Calculated properties

1. wurtzite Al0.86B0.14N(0001) film sandwiched between two W(111) electrodes under short-circuit boundary conditions, bcc tungsten constrained to the film's in-plane cell, ordered alloy 8 cationic layers thick with minority cations along zigzag chains, one domain, sharp interfaces: r²SCAN+rVV10 (remark: the same calculation in HSE06 missed its lab check) n-type SBH (polarization away from the interface) 3.02 eV, Φ_n (P pointing toward the interface) 2.28 eV, φ_Bp at the interface where P points from the electrode into the film 2.04 eV, hole injection barrier at the electrode to which the polarization points 2.78 eV
2. aqueous cleavage of the Si-Si bond of SiF-Si under the dimer of a nine-atom cage cut from Si(100) and capped with H (a cluster model of silicon) by water, in pure water, 3 extra waters treated explicitly, associative pathway other than the most favorable one found: PBE0-D3(BJ)/SMD//B3LYP-D4 (remark: this method missed its lab check; rough, as a constrained structure stands in for a saddle) largest free energy barrier at 25 °C measured from the reactants or any preceding minimum 95.0 kJ/mol
3. hexagonal VSi2 (space group P6222, hexagonal), P(i), ground-state configuration, P adjacent to 4 Si and 4 V, for PH3 reacting to give dissolved P and free H2: RPBE on rescaled r²SCAN geometries (remark: not checked against measurements) solution energy without ZPE correction 4.02 eV, ZPE-corrected solution energy (ZPE from r2SCAN) 3.87 eV
4. vapor-phase SiHCl insertion into a bond of TaF5 producing Ta(SiHClF)F4: ωB97M-V//ωB97X-D3(BJ) (remark: this method missed its lab check on transition metals' reaction enthalpies) heat of reaction ΔH at 298 K -135.1 kJ/mol, Gibbs free energy change for the reaction at 100 °C and 1 bar -79.0 kJ/mol, Gibbs free energy change for the reaction at 200 °C and 1 bar -63.1 kJ/mol, Gibbs free energy change for the reaction at 300 °C and 1 bar -47.3 kJ/mol, Gibbs free energy change for the reaction at 400 °C and 1 bar -31.5 kJ/mol
5. (101) surface of α-cristobalite SiO2 with 4.9 Q³ silanols/nm², band of the O-H stretch of hydrogen-bonded OH bonded to Si (one mode per cell) at the reacting site after the step Hf-O-H* + TiCl4 → Hf-O-TiCl3* + HCl (earlier: HfCl4 binds at O-H and loses Cl as HCl, then H2O replaces the grafted group's Cl with OH, releasing HCl (three times)), 1.6 nm² per periodic cell: r²SCAN+rVV10 (remark: not checked against measurements; the product may have lower forms) IR intensity per cell from the dynamic dipole normal to the surface 140 km/mol
6. third transition state in the aqueous oxidation of the Ge-Si bond of GeH2(OH)-SiH3 (a cluster model of SiGe) by H2O2 with HCl, 3 further explicit waters, etchant at 1 mol/L, its parts already together, multistep oxidation; at this point: Ge-O forms, O-O breaks and H transfer: B3LYP-D4/C-PCM d(Ge–Si) for the bond to the leaving group 3.043 Å, magnitude of the imaginary wavenumber 321 cm⁻¹, length of the forming Ge–O bond 2.542 Å, angle between the forming bond and the leaving-group bond 34 deg
7. thermal ALD of NiSi on Ni/Si-terminated NiSi(010) (axes b < a < c) from Ni(PF3)4, then SiH4, then H2, doses: 10 Pa for 2 s then 100 Pa for 10 s then 100 Pa for 10 s, with 5 s purges: a mean-field microkinetic model on r²SCAN+rVV10//rev-vdW-DF2 (worse than guessing on published processes) (remark: this model missed its lab check; no growth of NiSi; that may be false, as this functional puts deposition too far uphill) net Ni GPC at 400 °C 0.00 atoms/nm², net Si GPC at 400 °C 0.00 atoms/nm²
8. (110)-oriented Si slab with each top Si atom singly terminated by H, recoil ejection of H from the surface, single trajectory, 4.133 eV given to the H on top of the slab (1 H-Si bond to the surface), directed 50° off the outward normal along a random unobstructed azimuth, 1.25 nm² lateral cell, 0 K: r²SCAN molecular dynamics upward displacement of the H atom at 3.42 fs 0.54 Å, upward displacement of the H atom at 10.81 fs 1.01 Å, upward displacement of the H atom at 30.18 fs 1.51 Å, upward displacement of the H atom at 50.49 fs 2.00 Å, upward displacement of the H atom at 79.04 fs 2.50 Å
9. the reaction SiH3N(C(CH3)(NCH(CH3)2))(CH(CH3)2)* → SiH2N(C(CH3)(NCH(CH3)2))(CH(CH3)2)* + H* on Si-terminated CoSi2(111): rev-vdW-DF2 (remark: this method missed its lab check; a lower, chelated state may have been missed) activation energy from the adsorbed reactant 0.46 eV
10. HfO2 (space group Pca21), Ti on Hf's site next to interstitial H, charge 0, C1 symmetry, local vibrational mode: the 3rd highest of 3, a bend or wag of H across its bond to O: HSE06 at r²SCAN's lattice (remark: may lie within the host's longitudinal optical band) ν_harm 809 cm⁻¹
11. HCl-assisted aqueous H2O2 oxidation of Si-H in the Si(OSiH3)(SiH3)2-H model cluster of native silicon oxide, 3 extra waters included explicitly, relative to the preassociated etchant at 1 M, multistep oxidation path: r²SCAN-D4/SMD//B3LYP-D4 (remark: this method missed its lab check) largest free energy barrier at 25 °C measured from the reactants or any preceding minimum 96.0 kJ/mol, log10 of the reaction rate per bond in 1/s from the Eyring equation at 25 °C with the preassociated etchant complex at 1 M -4.0
12. cubic SrTiO3 (space group Pm-3m, cubic), Cd(Sr): DD-RSH-CAM lowest charge state that is stable 0.00 e
13. β-Ga2O3, Li(Ga), charge 0, spin 1, on the Ga site with 4 O at a mean 1.84 Å, about C1 symmetry, nucleus: Li with 4 O at 1.81 to 1.97 Å, part of the defect, 1.97 Å from the atom with the most spin: DFT-HSE06 a_iso(⁷Li) -2.95 MHz, anisotropic ⁷Li hyperfine constant b (A∥ = a + 2b) -1.53 MHz, e²qQ/h for ⁷Li 0.19 MHz, spin density integrated over the atom's Voronoi cell -0.005 electrons, spin-up minus spin-down s occupation in the atom's PAW sphere -0.001 electrons, atomic p spin population ρ_p (PAW sphere) -0.002 electrons
14. hydroxyl-terminated α-Al2O3(0001) at a bridging OH coverage of 15.3 nm⁻², C atom (bonded to H, 2 C and Mg; one of 3 alike) of intact adsorbed MgCp2, at a coverage of 0.73/nm²: HSE06 ΔSCF on r²SCAN+rVV10 geometries (remark: not checked against measurements; partly dissociated, with a bond stretched by over 18%) C 1s binding energy shift relative to C bonded to H, 2 C and Mg in gas-phase MgCp2 -3.21 eV
15. AlN(10-10), with one NH2 on each top Al and one H on each top N, Si atom (in SiH3; bonded to 3 H, and to N of the surface) of the adsorbed product of the step N-H* + SiH3(NiPr2) → N-SiH3* + HNiPr2, coverage 1.08 per nm²: r²SCAN ΔSCF on r²SCAN+rVV10 geometries (remark: not checked against measurements; the product may have lower forms) Si 2p3/2 core-level shift (CLS) referenced to Si coordinated by 3 H and N in gas-phase SiH3(NiPr2) -1.31 eV, initial-state Si 2p3/2 CLS vs. Si bonded to 3 H and N in gas-phase SiH3(NiPr2) -0.33 eV, final-state (screening) contribution to the Si 2p3/2 core-level shift relative to Si bonded to 3 H and N in gaseous SiH3(NiPr2) -0.98 eV
16. cubic Au (space group Fm-3m, cubic), (110) facet, 16.0 Å thick slab, relaxed (1×1) surface, cleaved between atomic layers 1.46 Å apart, Au atom 1.26 Å below the topmost atom: DFT-r2SCAN outward displacement from the ideal bulk position 0.08 Å, lateral atomic relaxation from the bulk-truncated position 0.00 Å, Bader effective charge Q 0.01 e, minimum Au-Au distance 2.822 Å
17. wurtzite GaN, Fe(Ga)–Sn(Ga) pair, charge +1, spin 5/2, about Cs symmetry, nucleus: Fe with 4 N at 1.95 to 1.99 Å, part of the defect and with the most spin: r²SCAN on HSE06 geometries spin density integrated over the atom's Voronoi cell 3.989 electrons
18. freestanding (101)-oriented tetragonal Hf0.5Zr0.5O2 (P42/nmc) thin film with a thickness of 5 cation layers, indexing cell: 3.6 × 3.6 × 5.2 Å, cation order: alternating Hf/Zr planes, H2O coverage: 2 per 45 Å² cell on each face: LDA on r²SCAN+rVV10 geometries (remark: not checked against measurements; it may have no barrier to the lower form; sensitive to the arrangement of H; only metastable) absolute difference in E_vac between the top and bottom surfaces 0.15 eV
19. hydroxylated anatase TiO2(001), with 4.7 terminal OH per nm², surface Ti atom (bonded to 4 O, and to O of the adsorbate; 1.5 Å below the adsorbate-free surface's top heavy atom) beside the adsorbed product of the step OH* + tBuOH → OtBu* + H2O, coverage 0.78 per nm²: r²SCAN ΔSCF on r²SCAN+rVV10 geometries (remark: the real surface's full reconstruction is left out; its calibration, in a metal, may not carry over; the product may have lower forms; less sure for a transition metal in a compound) BE(Ti 2p3/2) relative to E_vac of the surface prior to adsorption (single-line experimental calibration) 463.13 eV
20. initially clean Mo(110) with 1.2 H atoms added per nm², recoil ejection of Mo from the surface, kick along the outward normal to Mo, 10 Mo-Mo and 1 Mo-H bonds to the surface, 1.11 Å below the highest atom, 0.84 nm² cell at 0 K, one trajectory at 7.981 eV recoil: r²SCAN molecular dynamics attractive force drawing Mo back to the surface after 137.19 fs 0.91 eV/Å, attractive force drawing Mo back to the surface after 174.59 fs 0.48 eV/Å, attractive force drawing Mo back to the surface after 220.79 fs 0.23 eV/Å
21. interstitial O near the interface of amorphous HfO2 on amorphous In3GaZn2O8, 4.3 Å into the amorphous In3GaZn2O8 from interface 2, bonded to 2 In + 2 Zn at charge +2, bonded to 3 In + 1 Zn at charge -2: TASK (remark: one site in one model; a metastable level in HSE06; the glass itself may hold the carrier; the defect moves or rebonds away from this site; the same calculation in HSE06 missed its lab check) defect level (+1/0) above E_V of a-In3GaZn2O8 0.45 eV
22. antipolar Pbca phase of ZrO2 with La and Nb substituted on 6.25% and 6.25% of the cation sites, respectively, ε_xx = ε_yy = +2% referred to the polar phase's (001) plane, this phase's own lowest-energy orientation, one SQS realization, Zr28La2Nb2O64: HSE06 on r²SCAN+rVV10 geometries (remark: not checked against measurements) top of the occupied states relative to that of the polar orthorhombic Pca2_1 film, anion-aligned 0.03 eV, lowest unoccupied level relative to that of the polar Pca21 film, aligned at the anions -0.20 eV
23. Re diffusion in bulk Rh: RPBE (remark: the same calculation in r2SCAN missed its lab check; not relaxed in its magnetic state) overall diffusion activation energy (migration plus any defect formation) 4.20 eV
24. baddeleyite (ZrO2), Ir(Zr), charge -2, spin 1/2, about C1 symmetry, nucleus: O with 3 Zr at 2.05 to 2.14 Å, 3.11 Å from the atom with the most spin: DD-PBE0 on HSE06 geometries (remark: this charge is never the stable one) ¹⁷O Fermi contact term -2.93 MHz, anisotropic part b of the ¹⁷O hyperfine interaction (A∥ = a_iso + 2b) -0.89 MHz, eQV_zz/h at the ¹⁷O nucleus -0.73 MHz, spin density integrated over the atom's Voronoi cell 0.005 electrons
25. a-In–Ga–Zn–O with cation ratio In:Ga:Zn = 1:4:1, O atom (bonded to 1 In, 2 Ga and 1 Zn; 3.28 Å from the defect) at interstitial H (charge +1; as a hydroxyl; nearest metals Ga at 2.4 Å, Zn at 2.5 Å, Ga at 3.1 Å, Ga at 3.2 Å and Ga at 3.3 Å): HSE06 on r²SCAN geometries (remark: such values missed their lab check; a learned potential made the glass; includes a lasting rearrangement of the glass; the sign means little, as η is near 1) C_Q (e²qQ/h) of ¹⁷O 1.72 MHz
26. amorphous InGaZnO4 (cooled at 270 K/ps), 10 non-hydroxyl O atoms (those within 4 Å of the defect) at interstitial H (charge -1; as a hydroxyl; nearest metals In at 2.4 Å, In at 2.6 Å, Zn at 2.6 Å, Zn at 2.8 Å and Ga at 2.9 Å): DFT-r2SCAN (remark: not checked against measurements; a learned potential made the glass; it may ionize in a larger cell; metals trap two of the electrons, and in HSE06 such forms are almost never as stable as charge +1; includes a lasting rearrangement of the glass; without the cell's charged background, about 0.2 eV higher per unit of positive charge) average initial-state O 1s core-level binding energy shift relative to the same atoms in the defect-free structure -0.01 eV
27. perovskite CaTiO3:Bi,Li (1 Bi_Ca + 1 Li_Ca per 8 f.u.), most stable configuration found, stress-free, Pm symmetry, pseudocubic setting (a ≤ b ≤ c): r²SCAN+rVV10 (remark: not checked against measurements; the perovskite cell's tilts and polarity may come from its cation order) mean metal–anion–metal bridging angle between octahedra 152.8 deg, maximum lattice angle deviation from 90° 1.3 deg
28. amorphous In-Ga-Zn oxide (In:Ga:Zn = 4:1:1), O atom (bonded to 2 In, 1 Ga and 1 Zn; 3.25 Å from the defect) at interstitial H (charge +1; as a hydroxyl; nearest metals In at 2.7 Å, Zn at 2.7 Å, Zn at 2.8 Å, In at 2.8 Å and In at 2.9 Å): HSE06 on r²SCAN geometries (remark: such values missed their lab check; a learned potential made the glass) C_Q (e²qQ/h) of ¹⁷O 3.06 MHz
29. interstitial N2 molecule in amorphous In-Ga-Zn oxide (In:Ga:Zn = 1:3:2), averaged over sites lining the voids: DFT-r2SCAN (remark: a learned potential made the glass; not checked against measurements; a lower hop is often missed; one hop doesn't show how mobile it is) lowest single-hop migration barrier of N2 in charge state 0 1.70 eV
30. Ta/Li co-substituted anatase TiO2 with 3 Ta and 1 Li on the Ti sublattice per 16 f.u., stress-free orthorhombic cell (Pmm2), most stable ordering examined, axes of the anatase prototype with a ≤ b: DFT-PBEsol (remark: not checked against measurements; includes local shifts around the defects) mean Ti polar displacement ⟨u_a⟩ 0.000 Å, average polar displacement of Ti along b 0.000 Å, site-averaged Ti polar displacement δ_c 0.037 Å
31. an extra Zn atom in amorphous MgSiO3, mean over cells' lowest sites: PBEsol on r²SCAN geometries (remark: not checked against measurements; a learned potential made the glass) (+2/0) level relative to the valence band maximum 2.63 eV
32. In-Zn-O in the amorphous phase (In:Zn at. ratio 2:1), H atom (neighbours Zn at 1.67 Å (which has 3 O), In at 2.04 Å (5 O); nearest O at 2.61 and 2.62 Å) at interstitial H (charge -1; as H on metal; nearest metals Zn at 1.7 Å, In at 2.0 Å, Zn at 2.5 Å, In at 3.1 Å and In at 3.3 Å): DFT-r2SCAN (remark: such values missed their lab check, which had only other elements; a learned potential made the glass; usually not the lowest form at this charge; includes a lasting rearrangement of the glass) NQCC C_Q for ²H 0.051 MHz, electric field gradient asymmetry parameter 0.29